Compound, Case, Theory, Remark, Result
a-Si3N4 surface model with 4.3 NH2 sites and 4.3 NH sites per nm², "etch step (*N)2(*NH)Si(NH2) + HCl(g) → (*N)(*NH)SiCl(NH2) + *NH (HCl breaking the Si-N back bond (to *N)), at the Si atom initially coordinated to four N atoms at 1.71, 1.71, 1.81 and 1.85 Å, breaking the 1.85 Å bond, 1.16 nm² supercell", r2SCAN+rVV10, "one patch of a glass that a learned potential made; one site of one small amorphous model; the surface is metastable, as it has a lower form", "highest occupied level of the slab (before the step, relative to vacuum) -4.52 eV; lowest unoccupied level of the slab (before the step, relative to vacuum) -0.78 eV"
"Si(100)-(2×1) fully terminated by H–Si–Si–NH2 dimers, all oriented the same way along the row", "reaction N-H* + AlCl3 → N-AlCl2* + HCl (first ligand exchange), calculated in a cell of 1.18 square nanometers", r2SCAN+rVV10, "its k-points omit Γ, so the gap may be too wide", "highest occupied level of the slab (before the step, relative to vacuum) -4.54 eV; lowest unoccupied level of the slab (before the step, relative to vacuum) -3.02 eV; highest occupied level of the slab (after the step, with any gaseous product gone, relative to vacuum) -5.52 eV; lowest unoccupied level of the slab (after the step, with any gaseous product gone, relative to vacuum) -4.00 eV"
a-SiO2 with a surface fluorine concentration of 4.1 at./nm², "etch step (*O)SiF3 + COF2(g) → *OCOF + SiF4(g) (COF2 breaking the last Si-O back bond; once the site has reacted with 2 HF), Si site with initial Si-F bond lengths of 1.56, 1.57 and 1.57 Å and Si-O of 1.60 Å, cleavage of the 1.60 Å bond, 1.45 nm² surface cell", r2SCAN+rVV10, "one edge is a state of the slab's back; one patch of a glass that a learned potential made; one site of one small amorphous model; the surface is metastable, as it has a lower form", "highest occupied level of the slab (before the step, relative to vacuum) -8.70 eV; lowest unoccupied level of the slab (before the step, relative to vacuum) -2.14 eV; highest occupied level of the slab (after the step, with any gaseous product gone, relative to vacuum) -8.64 eV"
H-terminated Ge(100)-(2×1) (one H per dimer atom), "etch step (*Ge)2(*GeH)GeCl + HF(g) → (*Ge)2GeClF + *GeH2 (HF breaking the Ge-Ge dimer bond), computational cell spanning 1.28 nm² in the surface plane", r2SCAN+rVV10, "its k-points omit Γ, so the gap may be too wide", "highest occupied level of the slab (before the step, relative to vacuum) -5.22 eV; lowest unoccupied level of the slab (before the step, relative to vacuum) -3.83 eV"